Calculated properties

Ruddlesden-Popper phase Ca2ZrO4, (001) film at 0% biaxial strain, space group Pbca, the ideal Ruddlesden-Popper cell's axes a ≤ b, single domain at 0 K and fixed strain | r2SCAN+rVV10 with PBEsol's Born charges and ε∞ (remark: not checked against measurements) | isotropic average of the static dielectric tensor: 20.6 | out-of-plane static κ: 14.7 | static relative permittivity along the a axis: 23.6 | static κ along the b axis: 23.6 | zero-frequency relative permittivity for E ∥ c: 14.7
rutile polymorph of TiO2, (101) film strained 25% of the way to the lattice of WO2, space group P1, the ideal rutile cell's axes, single domain at 0 K and fixed strain | DFT-PBEsol (remark: the same calculation in r2SCAN+rVV10 missed its lab check; its symmetry isn't settled; undoped rutile TiO2 comes out much too soft) | isotropic average of the static dielectric tensor: 331 | out-of-plane static κ: 407 | static relative permittivity along the a axis: 185 | static κ along the b axis: 204 | zero-frequency relative permittivity for E ∥ c: 600
perovskite SrTiO3 with 3 Ba for Sr in 4 formula units, lowest arrangement found, (111) film clamped to the lattice of SrRuO3, space group Pm, pseudocubic axes a ≤ b ≤ c, single domain at 0 K and fixed strain | DFT (LDA) (remark: the same calculation in r2SCAN+rVV10 missed its lab check; functionals disagree over twofold along one direction; for one orientation of the dopants; the cell is polar, so this may be a frozen ferroelectric's response; omits the quantum motion that keeps real SrTiO3 non-polar) | isotropic average of the static dielectric tensor: 227 | out-of-plane static κ: 208 | static relative permittivity along the a axis: 260 | static κ along the b axis: 210 | zero-frequency relative permittivity for E ∥ c: 210
tetragonal (P42/nmc) Hf0.5Zr0.5O2 doped with Ge on 3.12% of the cation sites, plus uncompensated vacancies on 3.12% of the O sites, σ = 0, single SQS configuration, Zr16Hf15GeO62 | DFT-PBEsol (remark: the same calculation in r2SCAN+rVV10 missed its lab check; linear only in small fields; functionals disagree widely) | tr(ε^S)/3 (static, relative): 94.3 | smallest principal component of the clamped static dielectric tensor: 20.5 | intermediate principal clamped static permittivity ε^S: 80.2 | largest eigenvalue of the static dielectric tensor at fixed strain: 182.1
tetragonal (P42/nmc) Hf0.5Zr0.5O2 with Ge on 6.25% of the cation sites and uncompensated vacancies on 3.12% of the O sites, stress-free, one quasi-random Hf15Zr15Ge2O62 cell | DFT-PBEsol (remark: the same calculation in r2SCAN+rVV10 missed its lab check; the cell is held, and may deform if free) | tr(ε^S)/3 (static, relative): 40.5 | smallest principal component of the clamped static dielectric tensor: 20.9 | intermediate principal clamped static permittivity ε^S: 46.9 | largest eigenvalue of the static dielectric tensor at fixed strain: 53.7
Sc/Ta co-doped tetragonal HfO2 (P42/nmc) with 3.12% Sc and 3.12% Ta on the cation sites, σ = 0, single SQS configuration, Hf30ScTaO64 | DFT (LDA) (remark: the same calculation in r2SCAN+rVV10 missed its lab check; the cell is held, and may deform if free; linear only in small fields; functionals disagree widely) | tr(ε^S)/3 (static, relative): 69.6 | smallest principal component of the clamped static dielectric tensor: 18.5 | intermediate principal clamped static permittivity ε^S: 93.1 | largest eigenvalue of the static dielectric tensor at fixed strain: 97.2
Y,W-codoped polar orthorhombic ZrO2 (Pca2₁) with 12.5% Y and 6.25% W on the cation sites, σ = 0, single SQS configuration, Zr26Y4W2O64 | DFT (LDA) | tr(ε^S)/3 (static, relative): 25.7 | ε11^S (static, a = long axis): 21.7 | ε22^S (static): 28.5 | εcc(0) at fixed strain, c being the polar axis: 26.9
Ga/Ta co-substituted anatase TiO2 with 4 Ga and 4 Ta on the Ti sublattice per 8 f.u., energetically most favorable arrangement found, stress-free cell (P2/c), referred to ideal anatase axes with a ≤ b, mechanically clamped single-domain response at 0 K | DFT (LDA) (remark: the same calculation in r2SCAN+rVV10 missed its lab check) | isotropic average of the static dielectric tensor: 14.3 | static relative permittivity along the a axis: 14.5 | static κ along the b axis: 14.5 | zero-frequency relative permittivity for E ∥ c: 13.7
monoclinic (P21/c) ZrO2 with Be on 3.12% of the cation sites and compensating vacancies on 1.56% of the O sites, stress-free, one quasi-random Zr31BeO63 cell | DFT-r2SCAN | tr(ε^S)/3 (static, relative): 19.7 | smallest principal component of the clamped static dielectric tensor: 16.4 | intermediate principal clamped static permittivity ε^S: 20.9 | largest eigenvalue of the static dielectric tensor at fixed strain: 21.9
(La, Na) co-doped Ruddlesden-Popper Sr3Ti2O7 (2 La and 2 Na on Sr sites per 2 formula units), lowest arrangement found, stress-free, space group Cc, the ideal Ruddlesden-Popper cell's axes a ≤ b, single domain at 0 K and fixed strain | DFT-PBEsol (remark: the same calculation in r2SCAN+rVV10 missed its lab check; a very soft mode makes the permittivity uncertain along one axis; the cell is polar, so this may be a frozen ferroelectric's response) | isotropic average of the static dielectric tensor: 64.9 | static relative permittivity along the a axis: 88.4 | static κ along the b axis: 88.4 | zero-frequency relative permittivity for E ∥ c: 18.1
P21/c monoclinic phase of ZrO2 with Y dopants at 6.25% of cation sites and charge-neutralizing O vacancies at 1.56% of sites, lattice-matched to the polar phase's (111) plane under +2% biaxial strain, own minimum-energy orientation, cation disorder from a single Zr30Y2O63 SQS | DFT-r2SCAN (remark: not checked against measurements) | tr(ε^S)/3 (static, relative): 21.1 | static ε^S33 in the film frame, long axis at ~55° and twofold axis at ~55° to the film normal, normal within the obtuse monoclinic angle: 21.7 | average ion-clamped dielectric constant ε∞: 4.90 | smallest principal component of the clamped static dielectric tensor: 18.0 | intermediate principal clamped static permittivity ε^S: 22.4 | largest eigenvalue of the static dielectric tensor at fixed strain: 22.9
monoclinic (P21/c) Hf0.5Zr0.5O2 with Y on 6.25% of the cation sites and Ta on 6.25% of the cation sites, clamped to the polar phase's (001) plane at -2% biaxial strain, in its own lowest orientation, one quasi-random Hf14Zr14Y2Ta2O64 cell | DFT (LDA) (remark: not checked against measurements) | tr(ε^S)/3 (static, relative): 17.9 | strain-clamped static relative permittivity normal to the film, longest cell axis out of plane and unique twofold axis in plane: 15.2 | average ion-clamped dielectric constant ε∞: 5.19 | smallest principal component of the clamped static dielectric tensor: 14.9 | intermediate principal clamped static permittivity ε^S: 18.9 | largest eigenvalue of the static dielectric tensor at fixed strain: 20.0
tetragonal (P42/nmc) phase of HfO2 doped with Al on 12.5% of cation sites, with 3.12% of the O sites vacant for charge compensation, lattice-matched to the polar phase's (111) plane under 0% biaxial strain, own minimum-energy orientation, cation disorder from a single Hf28Al4O62 SQS | DFT-PBEsol (remark: the same calculation in r2SCAN+rVV10 missed its lab check; the tetragonal cell is distorted, and is tetragonal only on average) | tr(ε^S)/3 (static, relative): 24.2 | clamped out-of-plane static dielectric constant, with the fourfold axis tilted about 55° from the normal: 24.6 | smallest principal component of the clamped static dielectric tensor: 19.2 | intermediate principal clamped static permittivity ε^S: 25.0 | largest eigenvalue of the static dielectric tensor at fixed strain: 28.4
HfO2, tetragonal, S.G. P42/nmc, 18.8% of cation sites occupied by Ce, σ = 0, single SQS configuration, Hf26Ce6O64 | DFT-r2SCAN (remark: the same calculation in r2SCAN+rVV10 missed its lab check; the tetragonal cell is distorted, and is tetragonal only on average) | tr(ε^S)/3 (static, relative): 29.6 | smallest principal component of the clamped static dielectric tensor: 26.3 | intermediate principal clamped static permittivity ε^S: 29.6 | largest eigenvalue of the static dielectric tensor at fixed strain: 32.8
rutile TiO2 with 2 Ti replaced by Ce in a supercell of 8 formula units, one quasi-random cell, stress-free, space group P1, the ideal rutile cell's axes a ≤ b, single domain at 0 K and fixed strain | r2SCAN+rVV10 with PBEsol's Born charges and ε∞ (remark: this method missed its lab check; the rutile cell is partly reconstructed; the cell is polar, so this may be a frozen ferroelectric's response; undoped rutile TiO2 comes out much too soft) | isotropic average of the static dielectric tensor: 63.2 | static relative permittivity along the a axis: 71.8 | static κ along the b axis: 58.0 | zero-frequency relative permittivity for E ∥ c: 59.9
vacancy-compensated La-doped Pca2₁ ZrO2, La on 6.25% of cation sites and vacancies on 1.56% of O sites, film orientation (001), -1% biaxial strain, Zr30La2O63 simulation cell, one quasi-random structure | DFT (LDA) (remark: not checked against measurements) | tr(ε^S)/3 (static, relative): 25.3 | out-of-plane static relative permittivity of the film, strain-clamped: 28.5 | average ion-clamped dielectric constant ε∞: 5.46 | ε11^S (static, a = long axis): 21.3 | ε22^S (static): 26.1 | εcc(0) at fixed strain, c being the polar axis: 28.5